{"compound": "rhombohedral Ta6W", "space_group": "R-3, No. 148", "method": "r²SCAN", "imaginary part of the interband dielectric function at 3 eV": 16, "imaginary part of the interband dielectric function at 5 eV": 15}
{"compound": "rock-salt LaAs", "space_group": "Fm-3m", "method": "r2SCAN+rVV10", "imaginary part of the interband dielectric function at 0.5 eV": 8.9, "imaginary part of the interband dielectric function at 0.75 eV": 10, "imaginary part of the interband dielectric function at 1 eV": 9.3, "imaginary part of the interband dielectric function at 1.25 eV": 8.7, "imaginary part of the interband dielectric function at 1.5 eV": 8.5, "imaginary part of the interband dielectric function at 2 eV": 8.4}
{"compound": "hexagonal HfAuGa", "space_group": "P-6m2, No. 187", "method": "r²SCAN", "imaginary part of the interband dielectric function at 3 eV": 15, "imaginary part of the interband dielectric function at 5 eV": 10}
{"compound": "orthorhombic CaPtGe", "space_group": "Imm2, No. 44", "method": "r²SCAN", "imaginary part of the interband dielectric function at 0.5 eV": 18, "imaginary part of the interband dielectric function at 0.75 eV": 13, "imaginary part of the interband dielectric function at 1 eV": 11, "imaginary part of the interband dielectric function at 1.25 eV": 21, "imaginary part of the interband dielectric function at 1.5 eV": 26, "imaginary part of the interband dielectric function at 2 eV": 17}
{"compound": "hexagonal Ni2ZrSi", "space_group": "P63/mmc, No. 194", "method": "r²SCAN", "imaginary part of the interband dielectric function at 3 eV": 17, "imaginary part of the interband dielectric function at 5 eV": 9.4}
{"compound": "tetragonal ordered MgIn3.75Ga0.25", "space_group": "P4/mmm, No. 123", "method": "r²SCAN", "imaginary part of the interband dielectric function at 3 eV": 4.3, "imaginary part of the interband dielectric function at 5 eV": 0.92}
{"compound": "cubic FeCoNiZn", "space_group": "F-43m, No. 216", "method": "r²SCAN", "imaginary part of the interband dielectric function at 0.5 eV": 1.2, "imaginary part of the interband dielectric function at 0.75 eV": 2.2, "imaginary part of the interband dielectric function at 1 eV": 9.2, "imaginary part of the interband dielectric function at 1.25 eV": 19, "imaginary part of the interband dielectric function at 1.5 eV": 26, "imaginary part of the interband dielectric function at 2 eV": 21}
{"compound": "Y2InAs", "space_group": "R-3m", "method": "r2SCAN+rVV10", "imaginary part of the interband dielectric function at 3 eV": 11, "imaginary part of the interband dielectric function at 5 eV": 7.3}
{"compound": "SrCaMg2Ag4", "space_group": "R-3m", "method": "r²SCAN", "imaginary part of the interband dielectric function at 0.5 eV": 51, "imaginary part of the interband dielectric function at 0.75 eV": 31, "imaginary part of the interband dielectric function at 1 eV": 19, "imaginary part of the interband dielectric function at 1.25 eV": 11, "imaginary part of the interband dielectric function at 1.5 eV": 7.4, "imaginary part of the interband dielectric function at 2 eV": 5.2}
{"compound": "orthorhombic Mn4CoRu", "space_group": "Cmmm, No. 65", "method": "r²SCAN", "imaginary part of the interband dielectric function at 3 eV": 22, "imaginary part of the interband dielectric function at 5 eV": 8.3}
{"compound": "hexagonal Y3Mg2Pt3", "space_group": "P63/mcm, No. 193", "method": "r²SCAN", "imaginary part of the interband dielectric function at 3 eV": 10, "imaginary part of the interband dielectric function at 5 eV": 7.3}
{"compound": "orthorhombic TaSn2", "space_group": "Fddd, No. 70", "method": "r²SCAN", "imaginary part of the interband dielectric function at 3 eV": 18, "imaginary part of the interband dielectric function at 5 eV": 15}
{"compound": "monoclinic Sr3Au2Ge4", "space_group": "C2/m, No. 12", "method": "r²SCAN", "imaginary part of the interband dielectric function at 3 eV": 11, "imaginary part of the interband dielectric function at 5 eV": 5.7}
{"compound": "orthorhombic Ba2CuGa5", "space_group": "Cmcm, No. 63", "method": "r²SCAN", "imaginary part of the interband dielectric function at 0.5 eV": 24, "imaginary part of the interband dielectric function at 0.75 eV": 30, "imaginary part of the interband dielectric function at 1 eV": 23, "imaginary part of the interband dielectric function at 1.25 eV": 22, "imaginary part of the interband dielectric function at 1.5 eV": 24, "imaginary part of the interband dielectric function at 2 eV": 21}
{"compound": "tetragonal Pd3Cu2Ag", "space_group": "P4/mmm, No. 123", "method": "r²SCAN", "imaginary part of the interband dielectric function at 0.5 eV": 22, "imaginary part of the interband dielectric function at 0.75 eV": 23, "imaginary part of the interband dielectric function at 1 eV": 25, "imaginary part of the interband dielectric function at 1.25 eV": 22, "imaginary part of the interband dielectric function at 1.5 eV": 20, "imaginary part of the interband dielectric function at 2 eV": 16}
{"compound": "orthorhombic NbVB4", "space_group": "Immm, No. 71", "method": "r²SCAN", "imaginary part of the interband dielectric function at 0.5 eV": 126, "imaginary part of the interband dielectric function at 0.75 eV": 84, "imaginary part of the interband dielectric function at 1 eV": 62, "imaginary part of the interband dielectric function at 1.25 eV": 43, "imaginary part of the interband dielectric function at 1.5 eV": 31, "imaginary part of the interband dielectric function at 2 eV": 17}
{"compound": "tetragonal Zr2Ni4AlSi3", "space_group": "P-4m2, No. 115", "method": "r²SCAN", "imaginary part of the interband dielectric function at 0.5 eV": 51, "imaginary part of the interband dielectric function at 0.75 eV": 37, "imaginary part of the interband dielectric function at 1 eV": 27, "imaginary part of the interband dielectric function at 1.25 eV": 21, "imaginary part of the interband dielectric function at 1.5 eV": 15, "imaginary part of the interband dielectric function at 2 eV": 15}
{"compound": "orthorhombic Y3ScAu2", "space_group": "Pmc21, No. 26", "method": "r²SCAN", "imaginary part of the interband dielectric function at 3 eV": 9.6, "imaginary part of the interband dielectric function at 5 eV": 5.7}
{"compound": "NbZnGa", "space_group": "Amm2", "method": "r²SCAN", "imaginary part of the interband dielectric function at 3 eV": 17, "imaginary part of the interband dielectric function at 5 eV": 15}
{"compound": "monoclinic Ta2NbTe6", "space_group": "C2/m, No. 12", "method": "r2SCAN+rVV10", "imaginary part of the interband dielectric function at 3 eV": 10, "imaginary part of the interband dielectric function at 5 eV": 10}
{"compound": "orthorhombic ScNiAs", "space_group": "Pnma, No. 62", "method": "r²SCAN", "imaginary part of the interband dielectric function at 0.5 eV": 17, "imaginary part of the interband dielectric function at 0.75 eV": 18, "imaginary part of the interband dielectric function at 1 eV": 24, "imaginary part of the interband dielectric function at 1.25 eV": 23, "imaginary part of the interband dielectric function at 1.5 eV": 24, "imaginary part of the interband dielectric function at 2 eV": 22}
{"compound": "tetragonal SrRu2As2", "space_group": "I4/mmm, No. 139", "method": "r²SCAN", "imaginary part of the interband dielectric function at 3 eV": 11, "imaginary part of the interband dielectric function at 5 eV": 6.9}
{"compound": "tetragonal Ta4VMo5", "space_group": "P4/mmm, No. 123", "method": "r²SCAN", "imaginary part of the interband dielectric function at 3 eV": 20, "imaginary part of the interband dielectric function at 5 eV": 17}
{"compound": "cubic CrFe6Ge", "space_group": "Pm-3, No. 200", "method": "r²SCAN", "imaginary part of the interband dielectric function at 3 eV": 16, "imaginary part of the interband dielectric function at 5 eV": 7.6}